We ran LDA on Al$_{2}$FeMnYC (Pmmm, #47) (remark: doubtful: it includes the strain energy of another functional's geometry) and found that its ΔH$_{mix}$ relative to YMn$_{2}$Al$_{2}$C (P4/mmm) and YFe$_{2}$Al$_{2}$C (P4/mmm) is 4.523 meV per atom.